First-principles data

[r²SCAN] Li2NiRu3Si2 (space group P-4m2): calculated density = 7.75 g/cc, energy above the convex hull of competing phases = 47 meV/atom, cohesive energy of the solid = 4.91 eV/atom, DOS at the Fermi level = 0.72 per eV per atom
[r²SCAN+rVV10] BaCdSb₂ (space group P4/nmm, tetragonal): calculated density = 6.45 g/cc, energy above the convex hull of competing phases = 11 meV/atom, cohesive energy of the solid = 3.05 eV/atom, DOS at the Fermi level = 0.13 per eV per atom [measured: BaCdSb2 (SrZnBi2 type, I4/mmm): density 6.56 g/cm³ (single crystal, X-ray density, X-ray diffraction)]